{"formula": "slab model of the orthorhombic Pbcn ZrO2 (001) surface (free-standing, 6 cation layers)", "case": "orientation given for a 5.0 × 5.6 × 5.2 Å bulk cell, each surface carrying 2 adsorbed H2O per 28 Å²", "xc": "PBEsol on r2SCAN+rVV10 geometries", "remark": "the same calculation in r2SCAN+rVV10 missed its lab check; the Pbcn crystal isn't quite a minimum; it may have no barrier to the lower form; rough, as the bare film leaves this phase; only metastable", "ΔE_ads per H2O vs. the bare slab (exothermic if negative) [eV]": -1.447}
{"formula": "substrate-free HfO2 film with a thickness of 6 cation layers, cut parallel to the (001) plane of the polar Pca21 crystal", "case": "P ∥ c, F⁻(ads) on the P+ face and H⁺(ads) on the P− face, 1 of each per 26 Å² cell", "xc": "r2SCAN+rVV10", "remark": "not checked against measurements; rough, as the bare film leaves this phase", "E(products) − E(reactants) per pair of charges put on the faces when the bare slab takes up HF [eV]": -1.314}